First-principles data

With r2SCAN, we obtain for AgCuO4V2 (#187) (remark: doubtful) a ΔE_f of -1.80 eV per atom. Calculations on Ti3W2Zn (Cmmm) with r2SCAN yield a ΔE_f of -0.04 eV per atom.